* tetragonal Hf2IrRhPd2Ga2 (space group P-4m2, No. 115): PBEsol R at 589 nm 41.30 %, real part of the complex refractive index at 589 nm 2.901, imaginary part of the refractive index at 589 nm 2.133, real part of the complex refractive index at 193 nm 1.539, imaginary part of the refractive index at 193 nm 2.248
* orthorhombic Ni3Al (space group Cmmm, No. 65): RPA@PBEsol (remark: doubtful: it includes the strain energy of another functional's geometry) ΔHf -0.29 eV per atom [experiment: Ni3Al (Pm-3m): formation enthalpy -153 kJ/mol (298 K, Knudsen effusion mass spectrometry)]
* trigonal YbAg2P2 (space group P-3m1, No. 164), fixed YbZn2P2 cell: mBEEF density of electronic states g(E) within roughly 0.2 eV on either side of the Fermi level 0.735 states/eV per atom
* monoclinic NbW2Mo8 (space group C2/m, No. 12), ε_biax = -0.8% in the (010) plane: r²SCAN d_max from Nb to its first coordination shell 2.760 Å, relative change in the (010) interplanar spacing 0.516 %